Task: estimate the r²SCAN+U result for MnScIrO6 in P-31c (at 600 K) (remark: metallic, and in good metals electrons carry most of the heat; the lattice part leaves out scattering by electrons, so may be too high).
Answer: lattice thermal conductivity 3.4 W/(m K), isotopically pure lattice thermal conductivity 3.5 W/(m K), lattice thermal conductivity in 100 nm grains 3.0 W/(m K), lattice thermal diffusivity 0.93 mm²/s, isochoric heat capacity 3.69 MJ/(m³ K) and heat capacity weighted anharmonic linewidth percent of frequency 3.9

Task: estimate the DFT-r2SCAN result for ZnGeAsP in Cc (at 600 K).
Answer: lattice thermal conductivity 10 W/(m K), isotopically pure lattice thermal conductivity 10 W/(m K), lattice thermal conductivity in 100 nm grains 5.0 W/(m K), lattice thermal diffusivity 5.3 mm²/s, isochoric heat capacity 1.91 MJ/(m³ K) and heat capacity weighted anharmonic linewidth percent of frequency 1.7

Task: estimate the DFT-r2SCAN result for CrUSe3 in Pnma (at 600 K).
Answer: lattice thermal conductivity 0.64 W/(m K), isotopically pure lattice thermal conductivity 0.64 W/(m K), lattice thermal conductivity in 100 nm grains 0.58 W/(m K), lattice thermal diffusivity 0.35 mm²/s, isochoric heat capacity 1.80 MJ/(m³ K) and heat capacity weighted anharmonic linewidth percent of frequency 5.9

Q: What does DFT-r2SCAN give for FeB in Cmcm (at 600 K) (remark: metallic, and in good metals electrons carry most of the heat; the lattice part leaves out scattering by electrons, so may be too high)?
A: The lattice thermal conductivity is 26 W/(m K), the isotopically pure lattice thermal conductivity is 26 W/(m K), the lattice thermal conductivity in 100 nm grains is 17 W/(m K), the lattice thermal diffusivity is 5.5 mm²/s, the isochoric heat capacity is 4.67 MJ/(m³ K) and the heat capacity weighted anharmonic linewidth percent of frequency is 1.6.

Task: estimate the r²SCAN+rVV10 result for Sr2Ca2BiSbO in I4mm (at 300 K).
Answer: lattice thermal conductivity (a) 4.2 W/(m K), lattice thermal conductivity (b) 4.2 W/(m K) and lattice thermal conductivity (c) 1.8 W/(m K)

Q: What does r²SCAN+U give for CrZrSbO6 in P4_2nm (at 300 K)?
A: The lattice thermal conductivity (a) is 16 W/(m K), the lattice thermal conductivity (b) is 16 W/(m K) and the lattice thermal conductivity (c) is 18 W/(m K).

Q: What does DFT-r2SCAN give for Y2ZnO4 in C2/m (at 300 K)?
A: The lattice thermal conductivity (a) is 2.3 W/(m K), the lattice thermal conductivity (b) is 1.8 W/(m K) and the lattice thermal conductivity (c) is 2.5 W/(m K).

Task: estimate the DFT-r2SCAN result for Bi2O2(SO4) in C2/c (at 300 K).
Answer: lattice thermal conductivity 1.3 W/(m K), isotopically pure lattice thermal conductivity 1.3 W/(m K), lattice thermal conductivity in 100 nm grains 1.2 W/(m K), lattice thermal diffusivity 0.55 mm²/s, isochoric heat capacity 2.33 MJ/(m³ K) and heat capacity weighted anharmonic linewidth percent of frequency 6.9